Calculations on Sn$_2$AlTaO$_6$ (R-3, rhombohedral) (keeping the Pb$_2$AlTaO$_6$ lattice) with hybrid DFT (HSE06) (remark: doubtful) yield a calculated bandgap of 2.81 eV.

Calculations on Ti$_2$Ge$_2$O$_7$ (C2/m, monoclinic) (keeping the Ti$_2$Si$_2$O$_7$ lattice) with DFT (r2SCAN) (remark: doubtful: it relaxed to a cell whose proportions differ from the given one's by over 8%) yield a calculated bandgap of 0.51 eV.